Simulation summary

Calculations on Sr and Zr co-doped wurtzite GaN (12.5% and 12.5% of cation sites, respectively) (stress-free, one quasi-random Ga36Sr6Zr6N48 cell, single domain) with r2SCAN (remark: not checked against measurements) yield a C11 of 245 GPa, a C12 of 118 GPa, a C13 of 102 GPa, a C33 of 250 GPa and a C44 of 65 GPa.

Calculations on polar orthorhombic ZrO2 with Ce substituting for 6.25% of the cations ((001) film at 0% biaxial strain, one quasi-random Zr30Ce2O64 cell, single domain, axis 1 the long one and 3 along the polarization as counted from fluorite) with LDA (remark: not checked against measurements) yield a C11 of 389 GPa, a C22 of 389 GPa, a C33 of 370 GPa, a C23 of 136 GPa, a C13 of 131 GPa and a C12 of 165 GPa.

With LDA, we obtain for wurtzite GaN with Be on 25% of the cation sites and Sn on 25% of the cation sites (stress-free, one quasi-random Ga24Be12Sn12N48 cell, single domain) (remark: not checked against measurements) a C11 of 308 GPa, a C12 of 111 GPa, a C13 of 103 GPa, a C33 of 342 GPa and a C44 of 87 GPa.

Calculations on Lu-substituted wurtzite GaN (8.33% cation-site substitution) ((0001) film at -3% biaxial strain, one quasi-random Ga44Lu4N48 cell, single domain) with LDA (remark: not checked against measurements) yield a C11 of 372 GPa, a C12 of 177 GPa, a C13 of 128 GPa, a C33 of 415 GPa and a C44 of 77 GPa.

With r2SCAN+rVV10, we obtain for the polar Pca2₁ phase of ZrO2 doped with N on 3.12% of anion sites and compensated by vacancies on 1.56% of O sites ((111) film at 0% biaxial strain, Zr32O61N2 cell, single domain, axis 1 the long one and 3 along the polarization as counted from fluorite) (remark: not checked against measurements) a C11 of 375 GPa, a C22 of 387 GPa, a C33 of 387 GPa, a C23 of 131 GPa, a C13 of 115 GPa and a C12 of 148 GPa.

Calculations on B-substituted wurtzite GaN (16.7% cation-site substitution) ((0001) film at -2% biaxial strain, one quasi-random Ga40B8N48 cell, single domain) with PBEsol (remark: not checked against measurements) yield a C11 of 428 GPa, a C12 of 169 GPa, a C13 of 106 GPa, a C33 of 420 GPa and a C44 of 101 GPa.

With PBEsol, we obtain for Ca and Ti co-doped wurtzite AlN (16.7% and 16.7% of cation sites, respectively) (stress-free, one quasi-random Al32Ca8Ti8N48 cell, single domain) (remark: not checked against measurements) a C11 of 272 GPa, a C12 of 131 GPa, a C13 of 113 GPa, a C33 of 222 GPa and a C44 of 79 GPa.

Calculations on Ca and Hf co-doped wurtzite AlN (8.33% and 8.33% of cation sites, respectively) ((0001) film at +3% biaxial strain, one quasi-random Al40Ca4Hf4N48 cell, single domain) with LDA (remark: not checked against measurements) yield a C11 of 290 GPa, a C12 of 116 GPa, a C13 of 118 GPa, a C33 of 198 GPa and a C44 of 112 GPa.

Calculations on Ga and Y co-doped wurtzite AlN (16.7% and 16.7% of cation sites, respectively) (stress-free, one quasi-random Al32Ga8Y8N48 cell, single domain) with LDA (remark: not checked against measurements) yield a C11 of 303 GPa, a C12 of 142 GPa, a C13 of 121 GPa, a C33 of 284 GPa and a C44 of 87 GPa.

With r2SCAN, we obtain for w-Al0.67Sc0.33N with 8.33% P on the anion sublattice (stress-free, one quasi-random Al32Sc16P4N44 cell, single domain) (remark: not checked against measurements) a C11 of 289 GPa, a C12 of 141 GPa, a C13 of 111 GPa, a C33 of 241 GPa and a C44 of 89 GPa.

With HSE06, we obtain for In and La co-doped wurtzite AlN (8.33% and 8.33% of cation sites, respectively) (stress-free, one quasi-random Al40In4La4N48 cell, single domain) (remark: not checked against measurements) a C11 of 324 GPa, a C12 of 133 GPa, a C13 of 107 GPa, a C33 of 323 GPa and a C44 of 90 GPa.

With PBEsol, we obtain for polar orthorhombic (Pca21) HfO2 with Sc on 6.25% of the cation sites and compensating vacancies on 1.56% of the O sites ((111) film at -3% biaxial strain, one quasi-random Hf30Sc2O63 cell, single domain, axis 1 the long one and 3 along the polarization as counted from fluorite) (remark: not checked against measurements) a C11 of 435 GPa, a C22 of 407 GPa, a C33 of 397 GPa, a C23 of 146 GPa, a C13 of 152 GPa and a C12 of 192 GPa.

Calculations on wurtzite GaN with Li on 4.17% of the cation sites and Zr on 8.33% of the cation sites (stress-free, one quasi-random Ga42Zr4Li2N48 cell, single domain) with LDA (remark: not checked against measurements) yield a C11 of 317 GPa, a C12 of 133 GPa, a C13 of 109 GPa, a C33 of 331 GPa and a C44 of 83 GPa.

With r2SCAN+rVV10, we obtain for polar orthorhombic (Pca21) Hf0.5Zr0.5O2 with Cd on 3.12% of the cation sites and compensating vacancies on 1.56% of the O sites (stress-free, one quasi-random Zr16Hf15CdO63 cell, single domain, axis 1 the long one and 3 along the polarization as counted from fluorite) (remark: not checked against measurements) a C11 of 379 GPa, a C22 of 385 GPa, a C33 of 383 GPa, a C23 of 129 GPa, a C13 of 119 GPa and a C12 of 150 GPa.

With LDA, we obtain for La-substituted wurtzite Al0.75Sc0.25N (16.7% cation-site substitution) (stress-free, one quasi-random Al28Sc12La8N48 cell, single domain) (remark: not checked against measurements) a C11 of 218 GPa, a C12 of 135 GPa, a C13 of 121 GPa, a C33 of 202 GPa and a C44 of 62 GPa.

With r2SCAN+rVV10, we obtain for polar orthorhombic HfO2 with Si substituting for 6.25% of the cations ((111) film at -1% biaxial strain, one quasi-random Hf30Si2O64 cell, single domain, axis 1 the long one and 3 along the polarization as counted from fluorite) (remark: not checked against measurements) a C11 of 336 GPa, a C22 of 416 GPa, a C33 of 413 GPa, a C23 of 152 GPa, a C13 of 116 GPa and a C12 of 145 GPa.

With PBEsol, we obtain for ZrO2 (polar orthorhombic Pca2₁) doped with Ba on 3.12% of the cation sublattice and charge-balanced by vacancies on 1.56% of O sites ((111) film at -2% biaxial strain, one quasi-random Zr31BaO63 cell, single domain, axis 1 the long one and 3 along the polarization as counted from fluorite) (remark: not checked against measurements) a C11 of 385 GPa, a C22 of 344 GPa, a C33 of 332 GPa, a C23 of 114 GPa, a C13 of 123 GPa and a C12 of 157 GPa.

Calculations on polar orthorhombic ZrO2 with Sn substituting for 3.12% of the cations (stress-free, one quasi-random Zr31SnO64 cell, single domain, axis 1 the long one and 3 along the polarization as counted from fluorite) with LDA (remark: not checked against measurements) yield a C11 of 393 GPa, a C22 of 391 GPa, a C33 of 371 GPa, a C23 of 131 GPa, a C13 of 123 GPa and a C12 of 162 GPa.

Calculations on Hf0.5Zr0.5O2 (polar orthorhombic Pca2₁) doped with Be on 3.12% of the cation sublattice and charge-balanced by vacancies on 1.56% of O sites ((001) film at 0% biaxial strain, one quasi-random Zr16Hf15BeO63 cell, single domain, axis 1 the long one and 3 along the polarization as counted from fluorite) with r2SCAN+rVV10 (remark: not checked against measurements) yield a C11 of 366 GPa, a C22 of 385 GPa, a C33 of 376 GPa, a C23 of 124 GPa, a C13 of 108 GPa and a C12 of 142 GPa.

Calculations on wurtzite Al0.67Sc0.33N with Zn on 8.33% of the cation sites and Hf on 8.33% of the cation sites (stress-free, one quasi-random Al24Sc16Hf4Zn4N48 cell, single domain) with r2SCAN (remark: not checked against measurements) yield a C11 of 284 GPa, a C12 of 149 GPa, a C13 of 133 GPa, a C33 of 168 GPa and a C44 of 97 GPa.

Calculations on Mg and Nb co-doped wurtzite GaN (16.7% and 8.33% of cation sites, respectively) (stress-free, one quasi-random Ga36Mg8Nb4N48 cell, single domain) with r2SCAN (remark: not checked against measurements) yield a C11 of 305 GPa, a C12 of 124 GPa, a C13 of 99 GPa, a C33 of 308 GPa and a C44 of 82 GPa.

With PBEsol, we obtain for Mg and Zr co-doped wurtzite Al0.75Sc0.25N (4.17% and 4.17% of cation sites, respectively) (stress-free, one quasi-random Al32Sc12Zr2Mg2N48 cell, single domain) (remark: not checked against measurements) a C11 of 294 GPa, a C12 of 144 GPa, a C13 of 129 GPa, a C33 of 199 GPa and a C44 of 94 GPa.

Calculations on Hf0.5Zr0.5O2 doped with 12.5% Nb (cation-site basis) in the polar orthorhombic Pca2_1 phase, with 3.12% cation vacancies (cation-site basis) as charge compensation (stress-free, one quasi-random Zr14Hf13Nb4O64 cell, single domain, axis 1 the long one and 3 along the polarization as counted from fluorite) with r2SCAN (remark: not checked against measurements) yield a C11 of 289 GPa, a C22 of 347 GPa, a C33 of 351 GPa, a C23 of 107 GPa, a C13 of 73 GPa and a C12 of 100 GPa.

Calculations on HfO2 (polar orthorhombic Pca2₁) doped with Y on 12.5% of the cation sublattice and charge-balanced by vacancies on 3.12% of O sites ((001) film at 0% biaxial strain, one quasi-random Hf28Y4O62 cell, single domain, axis 1 the long one and 3 along the polarization as counted from fluorite) with PBEsol (remark: not checked against measurements) yield a C11 of 335 GPa, a C22 of 369 GPa, a C33 of 374 GPa, a C23 of 130 GPa, a C13 of 115 GPa and a C12 of 144 GPa.